crystal	space group	theory	result
Ba$_2$LaAg$_2$TaO$_8$	No. 123	r2SCAN	ε$_2$^inter(0.5 eV) 1.1; ε$_2$^inter(0.75 eV) 0.15; ε$_2$^inter(1 eV) 0.01; ε$_2$^inter(1.25 eV) 0.22; ε$_2$^inter(1.5 eV) 1.0; ε$_2$^inter(2 eV) 0.97
AuSn$_2$As	No. 166	r2SCAN	ε$_2$^inter(3 eV) 10; ε$_2$^inter(5 eV) 3.1
YRh2Sn	Fm-3m	r2SCAN	ε$_2$^inter(0.5 eV) 14; ε$_2$^inter(0.75 eV) 11; ε$_2$^inter(1 eV) 14; ε$_2$^inter(1.25 eV) 21; ε$_2$^inter(1.5 eV) 27; ε$_2$^inter(2 eV) 12
Y$_3$MgC	No. 221	r2SCAN	ε$_2$^inter(3 eV) 13; ε$_2$^inter(5 eV) 3.2
Ba$_3$Zn$_4$	No. 63	r2SCAN	ε$_2$^inter(3 eV) 7.4; ε$_2$^inter(5 eV) 3.7
La4SbTeSe2	Imma	r2SCAN+rVV10	ε$_2$^inter(3 eV) 5.7; ε$_2$^inter(5 eV) 8.3
Y2RuPdC	P4/mmm	r2SCAN	ε$_2$^inter(3 eV) 9.5; ε$_2$^inter(5 eV) 6.9
SrMn2Si2	I4/mmm	r2SCAN	ε$_2$^inter(0.5 eV) 17; ε$_2$^inter(0.75 eV) 10; ε$_2$^inter(1 eV) 8.7; ε$_2$^inter(1.25 eV) 9.8; ε$_2$^inter(1.5 eV) 15; ε$_2$^inter(2 eV) 20
Y$_3$IrPtIn$_3$	No. 174	r2SCAN	ε$_2$^inter(0.5 eV) 82; ε$_2$^inter(0.75 eV) 55; ε$_2$^inter(1 eV) 45; ε$_2$^inter(1.25 eV) 29; ε$_2$^inter(1.5 eV) 25; ε$_2$^inter(2 eV) 17
Mo2PtC	P-3m1	r2SCAN	ε$_2$^inter(0.5 eV) 48; ε$_2$^inter(0.75 eV) 44; ε$_2$^inter(1 eV) 39; ε$_2$^inter(1.25 eV) 40; ε$_2$^inter(1.5 eV) 35; ε$_2$^inter(2 eV) 23
La$_2$Pd$_4$As$_3$P	No. 115	r2SCAN	ε$_2$^inter(0.5 eV) 55; ε$_2$^inter(0.75 eV) 44; ε$_2$^inter(1 eV) 38; ε$_2$^inter(1.25 eV) 18; ε$_2$^inter(1.5 eV) 13; ε$_2$^inter(2 eV) 12
MoPt$_6$Ga	No. 123	r2SCAN	ε$_2$^inter(3 eV) 24; ε$_2$^inter(5 eV) 7.1
La$_4$IrIn$_3$	No. 123	r2SCAN	ε$_2$^inter(0.5 eV) 64; ε$_2$^inter(0.75 eV) 47; ε$_2$^inter(1 eV) 33; ε$_2$^inter(1.25 eV) 24; ε$_2$^inter(1.5 eV) 22; ε$_2$^inter(2 eV) 21
Gd$_2$Pt	No. 62	r2SCAN	ε$_2$^inter(3 eV) 8.0; ε$_2$^inter(5 eV) 9.3
NbMnGaC	No. 164	r2SCAN	ε$_2$^inter(3 eV) 17; ε$_2$^inter(5 eV) 17
Ti$_2$Nb$_3$B$_6$	No. 65	r2SCAN	ε$_2$^inter(3 eV) 16; ε$_2$^inter(5 eV) 12